DFT results

| Crystal | Space group | expt. | Theory | Modulus of rigidity (G) [GPa] | E-modulus [GPa] | Poisson ratio | ρ [g/cm^3] | Bulk modulus under hydrostatic loading [GPa] | Universal anisotropy |
|---|---|---|---|---|---|---|---|---|---|
| CGaTa2 | R3m | CGaTa2 (P63/mmc): density = 13.01 g/cm³ (X-ray diffraction) | r2SCAN | 124 | 312 | 0.26 | 13 | 212 | 0.26 |
| CrS4Te | P2/m | - | r2SCAN+rVV10 | 27.4 | 66.4 | 0.21 | 4.04 | 26.8 | 5.2 |